Calculated properties

NiAs-type MoN (P63/mmc), +1.5% shear strain between [0001] and [11-20] by MACE-MPA-0 (machine-learned potential) => energy relative to the unstrained structure 1.373 meV/atom, shear component of the stress tensor 2.942 GPa
trigonal iridium diselenide (IrSe₂) (P3̄m1) by PBE+D3(BJ) => lowest Γ-point phonon frequency excluding acoustic modes (imaginary reported as negative) 154.6 cm⁻¹
rhombohedral PtHgO₂ (R3̄m) by PBE => D_calc 11.47 g/cm³, average nearest-neighbor distance ⟨d_NN⟩ 2.022 Å, a 3.306 Å, mean distance d_avg of the 6 nearest atoms from the Hg site 2.340 Å
trigonal Ru₆CN₂ (P312) by LDA => density of states within about 0.2 eV of the Fermi energy 0.913 states/eV per atom
hexagonal indium arsenide (InAs) (P6₃mc), lattice fixed to that of InSb by PET-OMat-S+D3(BJ) (machine-learned potential) => polycrystalline shear modulus in the Voigt-Reuss-Hill approximation 21.52 GPa, Young's modulus (Voigt–Reuss–Hill average) 45.58 GPa, stiffness matrix element C11 47.29 GPa, stiffness matrix element C12 4.45 GPa, stiffness matrix element C13 -0.48 GPa, stiffness matrix element C33 53.48 GPa [measured: unstrained InAs (F-43m): shear modulus = 28 GPa, Young's modulus = 76 GPa (polycrystal)]
monoclinic Hf₄CN₃ (C2/m), C2/m-type order, 38% pairs of dissimilar atoms by SCAN (remark: doubtful: it includes the strain energy of another functional's geometry) => heat of formation -1.80 eV atom⁻¹
trigonal CdGeNP (P3m1) by LDA (remark: doubtful: it includes the strain energy of another functional's geometry) => heat of formation 0.04 eV atom⁻¹
tetragonal Al₂CuAg (P4mm), lattice fixed to that of AgCuIn₂ by rev-vdW-DF2 => average nearest-neighbor distance ⟨d_NN⟩ 2.784 Å, d_avg (Al site to first-shell neighbours) 3.122 Å
ScInAl2N4 (I-4), -1.2% uniaxial strain along [001] by HSE06 => calculated minimum direct band gap 4.051 eV
tetragonal AlGa₂As₃ (P4̄m2), P4̄m2-type order, 22% pairs of dissimilar atoms by MACE-MPA-0+D3(BJ) (machine-learned potential) => total energy with respect to the P4̄m2 configuration with 44% unlike-atom pairs 0.355 meV/atom
NaLiC2 (Imm2), +1% biaxial strain in the (010) plane by PBE => energy relative to the unstrained structure 0.057 meV/atom, mean biaxial stress (tension positive) 0.471 GPa
Ta2ReRu (Fm-3m) by PBE => calculated energy band gap 0.00 eV